According to HSE, Ti replacing Zr in melt-quenched amorphous O-Zr (33.3 at.% Zr, balance O) (averaged over sites) (remark: this method missed its lab check; a learned potential made the glass) has a vertical level above valence band (charge -2 to -1) of 3.72 eV and a vertical level below conduction band (charge -2 to -1) of 1.46 eV. According to HSE, S on O's site in amorphous Si2N2O (mean over sites) (remark: this method missed its lab check in oxides; a learned potential made the glass; only 2 of 6 sites gave a value) has a vertical level above valence band (charge -1 to 0) of 2.73 eV and a vertical level below conduction band (charge -1 to 0) of 2.15 eV. At the HSE level, Mn replacing Si in melt-quenched amorphous O-Hf-Si (16.7 at.% Hf and 16.7 at.% Si, balance O) (averaged over sites) (remark: this method missed its lab check; a learned potential made the glass) shows a vertical level above valence band (charge -1 to -2) of 5.31 eV, a vertical level below conduction band (charge -1 to -2) of 0.63 eV, a vertical level above valence band (charge -2 to -1) of 1.66 eV and a vertical level below conduction band (charge -2 to -1) of 4.28 eV. At the HSE level, Al vacancy in amorphous LaAlO3 (mean over sites) (remark: this method missed its lab check; a learned potential made the glass) shows a vertical level above valence band (charge -2 to -3) of 3.15 eV and a vertical level below conduction band (charge -2 to -3) of 2.12 eV. At the HSE level, H in an interstitial position in melt-quenched amorphous O-In-Ga-Zn (14.3 at.% In, 14.3 at.% Ga and 14.3 at.% Zn, balance O) (averaged over sites) (remark: this method missed its lab check; a learned potential made the glass) shows a vertical level above valence band (charge -1 to 0) of 0.54 eV and a vertical level below conduction band (charge -1 to 0) of 2.13 eV. According to HSE, Cl in an interstitial position in melt-quenched amorphous O-Ge (33.3 at.% Ge, balance O) (averaged over sites) (remark: this method missed its lab check; a learned potential made the glass; only 1 of 6 sites gave a value) has a vertical level above valence band (charge -1 to 0) of 0.95 eV and a vertical level below conduction band (charge -1 to 0) of 4.20 eV. At the HSE level, Mg on Si's site in amorphous SiO2 (mean over sites) (remark: this method missed its lab check; a learned potential made the glass; HSE06 spreads holes too much in silica; often inside a band) shows a vertical level above valence band (charge 0 to -1) of 7.59 eV and a vertical level below conduction band (charge 0 to -1) of -0.10 eV. At the HSE level, W replacing Ta in melt-quenched amorphous O-Ta (28.6 at.% Ta, balance O) (averaged over sites) (remark: this method missed its lab check; a learned potential made the glass) shows a vertical level above valence band (charge +1 to 0) of 4.64 eV, a vertical level below conduction band (charge +1 to 0) of 0.25 eV, a vertical level above valence band (charge 0 to +1) of 2.62 eV, a vertical level below conduction band (charge 0 to +1) of 2.26 eV, a vertical level above valence band (charge -1 to 0) of 3.22 eV and a vertical level below conduction band (charge -1 to 0) of 1.67 eV. At the HSE level, F replacing O in melt-quenched amorphous Al-O-N (42.9 at.% O and 14.3 at.% N, balance Al) (averaged over sites) (remark: this method missed its lab check in oxides; a learned potential made the glass; only 3 of 6 sites gave a value) shows a vertical level above valence band (charge 0 to +1) of 1.85 eV and a vertical level below conduction band (charge 0 to +1) of 2.74 eV. At the HSE level, Pt replacing Si in melt-quenched amorphous Si₃N₄ (averaged over sites) (remark: this method missed its lab check in oxides; a learned potential made the glass; often inside a band) shows a vertical level above valence band (charge -2 to -3) of 4.75 eV and a vertical level below conduction band (charge -2 to -3) of -0.54 eV. According to HSE, Au replacing Ti in melt-quenched amorphous O-Ti (33.3 at.% Ti, balance O) (averaged over sites) (remark: this method missed its lab check; a learned potential made the glass) has a vertical level above valence band (charge 0 to -1) of 2.48 eV, a vertical level below conduction band (charge 0 to -1) of 1.76 eV, a vertical level above valence band (charge -1 to 0) of 0.12 eV, a vertical level below conduction band (charge -1 to 0) of 4.11 eV, a vertical level above valence band (charge -1 to -2) of 4.05 eV and a vertical level below conduction band (charge -1 to -2) of 0.19 eV. According to HSE, C on O's site in amorphous Al2O3 (mean over sites) (remark: this method missed its lab check; a learned potential made the glass) has a vertical level above valence band (charge -2 to -1) of 2.80 eV and a vertical level below conduction band (charge -2 to -1) of 2.66 eV. According to HSE, Cu in an interstitial position in melt-quenched amorphous O-Hf (33.3 at.% Hf, balance O) (averaged over sites) (remark: this method missed its lab check; a learned potential made the glass; often inside a band) has a vertical level above valence band (charge +2 to +3) of -0.62 eV and a vertical level below conduction band (charge +2 to +3) of 6.20 eV. According to HSE, an Al vacancy in melt-quenched amorphous O-Al-Hf (25 at.% Al and 12.5 at.% Hf, balance O) (averaged over sites) (remark: this method missed its lab check; a learned potential made the glass) has a vertical level above valence band (charge -2 to -3) of 3.74 eV and a vertical level below conduction band (charge -2 to -3) of 1.99 eV. According to HSE, C on O's site in amorphous ZrSiO4 (mean over sites) (remark: this method missed its lab check; a learned potential made the glass) has a vertical level above valence band (charge +2 to +1) of 4.26 eV, a vertical level below conduction band (charge +2 to +1) of 1.33 eV, a vertical level above valence band (charge +1 to +2) of 1.22 eV, a vertical level below conduction band (charge +1 to +2) of 4.35 eV, a vertical level above valence band (charge +1 to 0) of 4.76 eV and a vertical level below conduction band (charge +1 to 0) of 0.81 eV. At the HSE level, Cr on Si's site in amorphous Al2SiO5 (mean over sites) (remark: this method missed its lab check; a learned potential made the glass; HSE06 spreads holes too much in silica; only 1 of 6 sites gave a value) shows a vertical level above valence band (charge +1 to +2) of -0.97 eV and a vertical level below conduction band (charge +1 to +2) of 6.54 eV. According to HSE, Ni on La's site in amorphous La2O3 (mean over sites) (remark: this method missed its lab check; a learned potential made the glass) has a vertical level above valence band (charge +1 to 0) of 2.64 eV, a vertical level below conduction band (charge +1 to 0) of 2.11 eV, a vertical level above valence band (charge 0 to -1) of 2.86 eV, a vertical level below conduction band (charge 0 to -1) of 1.88 eV, a vertical level above valence band (charge -1 to 0) of 0.28 eV and a vertical level below conduction band (charge -1 to 0) of 4.49 eV. At the HSE level, S replacing O in melt-quenched amorphous O-Zr-Al (18.2 at.% Zr and 18.2 at.% Al, balance O) (averaged over sites) (remark: this method missed its lab check; a learned potential made the glass; only 3 of 6 sites gave a value) shows a vertical level above valence band (charge +2 to +1) of 4.77 eV and a vertical level below conduction band (charge +2 to +1) of 0.58 eV.